Computed values

Formula, Symmetry, System, measured, Method, Remark, Result
Ta5N6, P63/mcm, "+1.6% uniaxial strain along [11-20], other dimensions held", -, PET-OMat-S (machine-learned potential), -, strain energy Es 4.407 meV per atom; tension-positive uniaxial stress 7.849 GPa
AlInSc2N4, P2/m, -, -, LDA, -, lowest q = 0 optical phonon frequency ν_opt (minus sign if imaginary) 150.6 cm⁻¹
B6N5As, Cm, -, -, r2SCAN+D3(BJ), -, mean density of states in a window of roughly ±0.4 eV centred on EF 0.108 states/eV per atom
VTaC2, P-6m2, -, -, PBE, -, cell volume per atom 12.1 Å³/atom
MoNb2O6, P42/mnm, "uniaxially strained by -2.25% along [001], zero transverse strain", -, PET-OMat-S (machine-learned potential), doubtful: it relaxed to a cell whose proportions differ from the given one's by over 8%, strain energy Es 4.926 meV per atom; tension-positive uniaxial stress -5.677 GPa
CrCoS2Br2, -, two-dimensional (2D) nanosheet, -, PBEsol, doubtful, electron work function 5.71 eV
NiPt2CoSi2, R3m, at p = 10 GPa, -, r2SCAN, -, dilatation ΔV/V -4.489 %
CuO2, Fd-3m, -, -, LDA, -, total magnetic moment per atom 0.00 μB/atom
Mn2Na2AsSb, P4mm, (001)-plane biaxial strain: -1.5%, -, PBEsol, -, cell parameter a 4.100 angstrom; c lattice constant 7.325 angstrom; calculated density 4.754 g/cm3; mean NN distance 2.716 angstrom; smallest first-neighbour distance of arsenic 2.492 angstrom; maximum first-shell bond length around arsenic 2.492 angstrom
sphalerite (ZnS), -, -, "formation enthalpy -202.9 kJ/mol, or -1.051 eV/atom (sphalerite, 298 K)", PET-OMAD-S (machine-learned potential), -, formation energy per atom -0.83 eV/atom
GdIr3B3Si, P63/m, -, -, PBE+U, -, cell parameter a 7.741 angstrom; c lattice constant 4.001 angstrom
BiSbSe3, R3m, -1.5% uniaxial strain along [11-20], -, PBE+D3(BJ), -, cell parameter a 4.082 angstrom; c lattice constant 28.39 angstrom; calculated density 6.969 g/cm3; mean NN distance 2.857 angstrom; smallest first-neighbour distance of selenium 2.800 angstrom; maximum first-shell bond length around selenium 3.056 angstrom
PbCdSeTe, P3m1, -, -, HSE03, -, calculated energy gap 1.04 eV
NbW3, Cmmm, -3% biaxial strain in the (001) plane, -, PW91, -, mean density of states in a window of roughly ±0.2 eV centred on EF 0.446 states/eV per atom; strain energy Es 46.15 meV per atom; average in-plane stress (tensile positive) -15.63 GPa
S, P3221, -, -, PBE, -, lowest q = 0 optical phonon frequency ν_opt (minus sign if imaginary) 57.24 cm⁻¹
ScLuO3, P3m1, -, -, PBE, -, cell volume per atom 12.0 Å³/atom